r2SCAN + Boltzmann transport with a constant mean free path run on Y2Ni12P7 (P-6), r2SCAN structure (remark: this method missed its lab check; so anisotropic that a polycrystal's value can lie far from the mean) finished: Hall carrier density at 295 K from the absolute value of the average Hall coefficient = 1.66 ×10²² cm⁻³, μH(295 K) per nm of mean free path = 1.35 cm²/Vs